When AlCsSeTe in Fmmm is calculated with DFT-PBE, the ΔE_f is -0.95 eV atom⁻¹. When SrSi6N8 in Imm2 is calculated with PET-OMat-S (machine-learned potential), the ΔE_f is -1.17 eV atom⁻¹. When SnMn2CoO6 in R3 is calculated with BLYP, the ΔE_f is -1.48 eV atom⁻¹. When MoP in Fm-3m is calculated with PET-MAD-S 1.6 (machine-learned potential), the ΔE_f is 0.01 eV atom⁻¹. When Li2PbTiSe4 in Pmm2 is calculated with PET-OMat-S (machine-learned potential), the ΔE_f is -0.93 eV atom⁻¹. When Ge2V2Te5 in P-3m1 is calculated with rVV10, the ΔE_f is -0.08 eV atom⁻¹. We ran DFT-PBE on NiPtSi2 in P4mm and found that its ΔE_f is -0.48 eV atom⁻¹. When NiPd in Pm-3m is calculated with PET-OMat-S (machine-learned potential), the ΔE_f is 0.06 eV atom⁻¹. We ran DFT (r2SCAN) on Nb2AlLaO8 in Cm and found that its ΔE_f is -3.09 eV atom⁻¹. When TiZrCa2O6 in I4/m is calculated with DFT-PBEsol, the ΔE_f is -3.30 eV atom⁻¹. We ran PBE+U on Al9RhRu2Gd2 in Cmcm and found that its ΔE_f is -0.68 eV atom⁻¹. We ran DFT-PBEsol on MgZrCl3 in Cmcm (remark: doubtful: it includes the strain energy of another functional's geometry) and found that its ΔE_f is -0.95 eV atom⁻¹. When GaBAsSb in R3m is calculated with PET-OMAD-S (machine-learned potential), the ΔE_f is 0.07 eV atom⁻¹. We ran PBE+U on triclinic Mo2GdKO8 and found that its ΔE_f is -2.58 eV atom⁻¹. When SnAl2O5 in Cmcm is calculated with DFT (r2SCAN) (remark: doubtful: it includes the strain energy of another functional's geometry), the ΔE_f is -2.74 eV atom⁻¹. When TiZr2HfO8 in P-4m2 is calculated with DFT (r2SCAN) (remark: doubtful: it includes the strain energy of another functional's geometry), the ΔE_f is -3.63 eV atom⁻¹.